Computed values

Crystal	Symmetry	System	Theory	Remark	Result
IrPd5Mo2	Amm2	-	r²SCAN+SOC	-	electronic DOS in a window of about ±0.2 eV centered on the Fermi energy 0.725 states/eV per atom
Cd2Zn2SSe3	P3m1	-	HSE06	-	a-axis length 4.133 Å; cell parameter along the c axis 13.61 Å; mass density 5.152 g cm⁻³; nearest-neighbor distance averaged over all atoms 2.489 Å
ordered In0.25Al0.75Sb	P3m1	biaxially strained by +2% in the (11-20) plane	PBE0	without LO-TO splitting	top zone-centre optical mode 318 cm^-1
ordered PdSe0.75S1.25	P3m1	-	LDA	doubtful: it includes the strain energy of another functional's geometry	formation energy from the elements -0.4 eV/atom